Calculated properties

Within PBEsol, a Si atom occupying an Al lattice site (SiAl) in Mn₂CoAl (F4̄3m) (1-in-8 replacement) (remark: doubtful) is found to have a total spin moment per cell of 17 μB and a largest local magnetic moment (spin contribution) of 2.433 μB.
A N atom occupying an O lattice site (NO) (site 2 of 4) in JBW-type SiO₂ (1-in-24 replacement) was studied in r²SCAN+D4, where its total spin moment per cell equals 1 μB and its largest local magnetic moment (spin contribution) equals 0.604 μB.